Computed values

* ScAl3F12 (space group R-3c), ion: F, by: vacancy, directions: 3: a search for hops corrected in HSE06 (with a learned potential, which alone relaxed some or all structures) F vacancy migration barrier for 3D diffusion (HSE06) 0.56 eV